Simulation summary

With PW6B95-D3(BJ)//ωB97X-D3(BJ), we obtain for the reactant adduct in the vapor-phase ligand-exchange step TaCl₅ + SiH(CH₃)₃ → TaHCl₄ + SiCl(CH₃)₃ (2S+1 = 1) (remark: not checked against measurements) an enthalpy at 298 K relative to the separated reactants of -49.6 kJ/mol. With rev-vdW-DF2//r2SCAN+rVV10, we obtain for the reaction AsH3 → AsH2* + H* on unpassivated, adsorbate-free p(2x2) Si(100) with asymmetric surface dimers (1.18 nm² of surface per supercell) (remark: not checked against measurements) a reaction energy (from the separated reactants to the adsorbed products) of -1.98 eV. Calculations on the gas-phase reaction TiCl4 + Si(CH3)(OSiH3)3 → Ti(CH3)Cl3 + SiCl(OSiH3)3 (second reactant: a molecular model of a methyl; surface modeled: a low-k organosilicate) with CCSD(T)//ωB97X-D3(BJ) (remark: not checked against measurements) yield a reaction enthalpy at 298 K of 63.5 kJ/mol. With HSE06, we obtain for ZrO₂ in the monoclinic P21/c phase, Nb substituting on 12.5% of cation sites and N on 6.25% of anion sites (fully relaxed, single Zr₂₈Nb₄O₆₀N₄ SQS) (remark: not checked against measurements) a mean optical permittivity of 4.89. Calculations on Hf on In's site next to a vacancy of O in InGaZnO4 (P2/m) (with its cations ordered, on the In site with 6 O neighbours at a mean 2.19 Å and the O site with 3 In + 1 Zn neighbours at a mean 2.12 Å, net spin 1 μB at charge +2 and 0 μB at charge +1, in a metastable form at charge +2) with HSE06 (remark: one charge is never the lowest (negative U); the pair isn't bound at some charges) yield a transition level above valence band (+2/+1) of 2.19 eV and a transition level below conduction band (+2/+1) of 0.82 eV. Calculations on the gas-phase dissociation SiMe3(NEtMe) → SiMe2(NEtMe) + CH3 with ωB97M-V//ωB97X-D3(BJ) (remark: not checked against measurements) yield a bond dissociation energy at 0 K of 3.94 eV. With r²SCAN, we obtain for an ordered alloy with Sc substituting for 1 of 8 Ga atoms in GaAs (gallium arsenide) (F4̄3m) (neutral Ga₇ScAs₈ supercell, space group F4̄3m, uniaxial tension along [111], all other stress components relaxed) a transverse strain (along [1-10], at 1% tensile strain) of -0.2 %, a transverse strain (along [1-10], at 2.5% tensile strain) of -0.6 %, a transverse strain (along [1-10], at 5% tensile strain) of -1.1 %, a transverse strain (along [1-10], at 7.5% tensile strain) of -1.5 %, a transverse strain (along [1-10], at 10% tensile strain) of -1.8 % and a transverse strain (along [1-10], at 12.5% tensile strain) of -2.1 %. Calculations on wurtzite AlN with Mg on 8.33% of the cation sites and Hf on 8.33% of the cation sites ((0001) film at 0% biaxial strain, one quasi-random Al40Mg4Hf4N48 cell) with PBEsol (remark: not checked against measurements) yield a static permittivity perpendicular to c (at fixed strain) of 8.86 and a static permittivity along c (at fixed strain) of 11.57. Calculations on the gas-phase reaction MoOF4 + Si(OCH3)(OSiH3)3 → MoO(CH3O)F3 + SiF(OSiH3)3 (second reactant: a molecular model of a methoxy group; surface modeled: silica) with ωB97M-V//ωB97X-D3(BJ) (remark: not checked against measurements) yield a reaction enthalpy at 298 K of -37.6 kJ/mol, a Gibbs energy of reaction at 100 °C and 1 bar of -40.0 kJ/mol, a Gibbs energy of reaction at 200 °C and 1 bar of -40.9 kJ/mol, a Gibbs energy of reaction at 300 °C and 1 bar of -41.8 kJ/mol and a Gibbs energy of reaction at 400 °C and 1 bar of -42.8 kJ/mol. With rev-vdW-DF2, we obtain for an ordered monolayer of the thiol C8H18S (R-SH → RS* + ½ H2, R = octyl) on bare Mo(110) surface (molecular coverage 4.77 nm⁻², 1 per periodic cell) a number of gauche bonds in the tails of 0 per cell, a mean number of bonds to the surface of 3 per molecule and a mean bond length from the molecule's S to the surface's Mo of 2.47 Å. With scalar-relativistic PBE0, we obtain for the niobium–ruthenium neutral-atom pair in isolation (lowest state identified, spin-unrestricted SCF) (remark: unlike r2SCAN's) a net number of unpaired spins (0.45 Å apart) of 1. With B2GP-PLYP-D3(BJ)//ωB97X-D3(BJ), we obtain for the CF₃CF₂CHF⁻ + F dissociation channel of electron attachment to an isolated CF₃CF₂CHF₂ molecule (parent molecule: 1,1,1,2,2,3,3-heptafluoropropane) (remark: not checked against measurements) a thermochemical threshold energy at 0 K of 3.22 eV. With B2GP-PLYP-D3(BJ)//ωB97X-D3(BJ), we obtain for the gas-phase dissociation AlH3(NMe3) → AlH3 + NMe3 (remark: not checked against measurements) a bond dissociation energy at 0 K of 1.38 eV. Calculations on inward migration of C at the Mo₃Si(110) surface with Si termination (C areal density 1.5 nm⁻², from the energetically preferred site in the top 2.15 Å to that 2.15–4.3 Å below the surface) with RPBE + harmonic transition-state theory on rescaled rev-vdW-DF2 geometries and vibrations (remark: not checked against measurements) yield a log10 of the rate constant in s⁻¹ (200 °C) of -4.6, a log10 of the rate constant in s⁻¹ (300 °C) of -1.6 and a log10 of the rate constant in s⁻¹ (400 °C) of 0.6. Calculations on the reaction SiH3* → SiH2* + H* (decomposition of an adsorbed fragment; the group's H moves to a surface Si atom that is three or more bonds from its site, and its Si atom bonds to a surface Ge atom that is two bonds from its site) at the two atoms of one dimer (Si-SiH3 and Si-H) on otherwise clean Si(001)-2×1 with one Ge atom replacing the atom at the nearest equivalent top site not bonded to the site (slab model with a 2.36 nm² lateral cell) with RPBE//r2SCAN+rVV10 (remark: not checked against measurements) yield a reaction energy of 0.03 eV and a reaction energy (to the product, at the best site found) of -0.71 eV. With rev-vdW-DF2, we obtain for an ordered monolayer of the phosphonic acid C11H26NO3P (R-PO(OH)2 → RPO3H* + ½ H2, R = 11-aminoundecyl) on bare Ru(0001) surface (molecular coverage 3.17 nm⁻², 1 per periodic cell) a number of gauche bonds in the tails of 0 per cell, a mean number of bonds to the surface of 2 per molecule and a mean bond length from the molecule's O to the surface's Ru of 2.15 Å. With ωB97M-V//ωB97X-D3(BJ), we obtain for gaseous SnH2(CF3) (name: dihydrido(trifluoromethyl)tin) a Sn 5p share of the extra electron's orbital in the relaxed anion of 61 %, a Sn 5s share of the extra electron's orbital in the relaxed anion of 22 %, a H 1s share of the extra electron's orbital in the relaxed anion of 11 % and a root-mean-square radius of the extra electron's orbital in the relaxed anion of 1.9 Å. With ωB97M-V//ωB97X-D3(BJ), we obtain for the gas-phase reaction HfCpCl3 + cyclo[OSiH2OSiH2OSiH2OSiH2] → Hf(OSiH2OSiH2OSiH2OSiH2(cyclo[CHCHCHCHCH]))Cl3 (second reactant: a molecular model of a siloxane ring of four Si; surface modeled: silica) (remark: another of the model's groups binds in the highest saddle, which may lie too low) a Eckart tunneling factor at the highest transition state (100 °C) of 1, a Eckart tunneling factor at the highest transition state (200 °C) of 1, a Eckart tunneling factor at the highest transition state (300 °C) of 1 and a Eckart tunneling factor at the highest transition state (400 °C) of 1. Calculations on the reaction [C2H3O2]* + Hf(MeCp)2Me(OMe) → Me* + [C2H3O2]Hf(MeCp)2(OMe)* (Hf(MeCp)2Me(OMe) = methoxo(methyl)bis(methylcyclopentadienyl)hafnium) at a full inhibitor layer of acetic acid (bound by AcOH + OH* → C2H3O2* + H2O; 6.7 per nm²), less one molecule per cell, on amorphous HfO2 with 6.7 OH per nm² (1.19 nm² cell) with HSE06-D3(BJ)//r2SCAN+rVV10 (remark: not checked against measurements; one patch of a glass that a learned potential made) yield a transition-state energy (relative to the separated reactants) of 1.05 eV, an activation barrier (from the adsorbed state) of 1.88 eV and a reaction energy (from the separated reactants to the adsorbed products) of 0.50 eV. Calculations on thermal ALD of CoAl on Al/Co-terminated CoAl(110) from CoCp2, then Al(CH3)2Cl, then H2 (doses: 10 Pa for 2 s then 100 Pa for 10 s then 100 Pa for 10 s, with 5 s purges) with a mean-field microkinetic model on rev-vdW-DF2 (worse than guessing on published processes) (remark: this model missed its lab check; the model has no sink for the precursor's carbon, so any that stays limits growth; no growth of CoAl, with solid C favoured; that may be false, as this functional puts deposition too far uphill; not yet steady) yield a net Al growth per cycle (300 °C) of 0.00 atoms/nm² and a net Co growth per cycle (300 °C) of 0.00 atoms/nm². Calculations on PF₃ adsorbate on Ru/Si-terminated RuSi(110) in the CsCl structure with detailed balance with unit sticking on r2SCAN+rVV10//rev-vdW-DF2 (remark: the same calculation in rev-vdW-DF2 missed its lab check on binding energies) yield a log10 of the desorption rate constant in s⁻¹ (200 °C) of -2.5, a log10 of the desorption rate constant in s⁻¹ (300 °C) of 0.8 and a log10 of the desorption rate constant in s⁻¹ (400 °C) of 3.1. With HSE06, we obtain for the Znᵢ defect in hexagonal cadmium sulfide a distance from the Zn atom to its nearest neighbour, S (charge +2) of 2.28 Å, a distance from the Zn atom to its nearest neighbour, S (charge +1) of 2.49 Å and a distance from the Zn atom to its nearest neighbour, S (charge 0) of 2.71 Å. With r2SCAN-D4/SMD//B3LYP-D4, we obtain for the aqueous cleavage of the Ge-O bond of GeH(GeH3)2-OH (a cluster model of germanium) by F⁻ (3 extra explicit H2O, [etchant] = 1 M, associative alternative to the lowest pathway found) (remark: this method missed its lab check; rough, as a constrained structure stands in for a saddle) a Gibbs energy barrier at 25 °C (largest rise from the reactants or any minimum reached first) of 77.2 kJ/mol. Calculations on the Al solute atom at the (111) surface of Cu (copper) (Fm3̄m) ((332) vicinal, no reconstruction, step B (close-packed, triangular microfacet), 11.7 Å terraces, Al_ad on the terrace (fcc hollow), 1 Al/7.6 Å of step) with PBEsol yield a height above the unrelaxed terrace of 1.80 Å and a shortest Al-Cu distance of 2.39 Å. Calculations on wz-AlN:Be,Ti with 16.7% Be and 16.7% Ti as percentages of all cation sites (fully relaxed, single Al₃₂Be₈Ti₈N₄₈ SQS) with r²SCAN (remark: the same calculation in r2SCAN+rVV10 missed its lab check) yield an electromechanical coupling kt² of 12.8 %. With LDA, we obtain for wurtzite Ga0.75Sc0.25N with Al on 25% of the cation sites (stress-free, one quasi-random Ga24Sc12Al12N48 cell) (remark: not checked against measurements) an electromechanical coupling kt² of 10.6 %. Calculations on the fifth transition state in the aqueous cleavage of the Si-N bond of Si(NH2)2F-NH2 (a cluster model of silicon nitride) by acid hydrolysis with H3O⁺ (3 further explicit waters, etchant at 1 mol/L, associative path; at this point: 3 H transfers) with B3LYP-D4/C-PCM yield a Si-N distance (bond to the leaving group) of 1.970 Å and a magnitude of the imaginary frequency of 364 cm-1. Calculations on RuAl (Pm-3m) (under a constant hydrostatic tension of 2 GPa, in shear on (110) along [001], other stresses relaxed, stress and strain counted from the hydrostatic state) with r²SCAN (remark: run without spin, though a magnetic state lies lower at the highest stress) yield a true shear stress (at 1.4% shear strain) of 1.82 GPa, a true shear stress (at 3.5% shear strain) of 4.51 GPa, a true shear stress (at 7% shear strain) of 8.75 GPa, a true shear stress (at 10.5% shear strain) of 12.4 GPa, a true shear stress (at 14% shear strain) of 15.2 GPa and a true shear stress (at 17.5% shear strain) of 17.1 GPa. Calculations on surface-bound SiCl on the (111) facet of nickel (slab area 0.85 × 10⁻¹⁴ cm² per cell) with r2SCAN+rVV10//rev-vdW-DF2 (remark: not checked against measurements; a forced packing, past saturation; lies above a mixture of thinner and denser layers in rev-vdW-DF2) yield a mean formation energy per adsorbate (11.8 per nm², against SiH4(g), HCl(g) and H2(g)) of -1.36 eV. Calculations on a Ga atom (bonded to 4 O; 3.26 Å from the defect) at an O vacancy holding one H (charge -1; as H on metal; the missing O was bonded to 4 In; nearest metals In at 2.0 Å, In at 2.1 Å, In at 2.2 Å, In at 2.8 Å and Ga at 3.3 Å) in amorphous indium-gallium oxide (1:2 In:Ga) with r²SCAN (remark: not checked against measurements; a learned potential made the glass; metals trap two of the electrons, and in HSE06 such forms are almost never as stable as charge +1; without the cell's charged background, about 0.2 eV higher per unit of positive charge; with the core hole its sign may differ) yield an initial-state Ga 1s binding-energy shift (relative to its element's mean in the defect-free film) of 0.09 eV and an initial-state Ga 1s binding-energy shift (relative to the same atom without the defect) of -0.07 eV. With LDA, we obtain for polar Pca2₁ orthorhombic Hf₀.₅Zr₀.₅O₂ (coherently strained (011) film, +1% biaxial, disorder represented by one Hf₁₆Zr₁₆O₆₄ quasirandom cell, single ferroelectric domain, 1-axis long, 3-axis parallel to the fluorite-referenced polarization) (remark: not checked against measurements) an elastic constant C44 of 91 GPa, an elastic constant C55 of 92 GPa and an elastic constant C66 of 132 GPa. Calculations on the As(Si)–Hᵢ pair in quartz (silica) (P3₂21) (total magnetization (μB): 0 for q = 0, 1 for q = -1) with HISS (remark: it has rearranged away from the named sites; one charge is never the lowest (negative U); one vibration describes it poorly; from an extrapolated curve; such values missed their lab check) yield a Huang Rhys factor (charge -1, from the geometry of charge 0) of 89.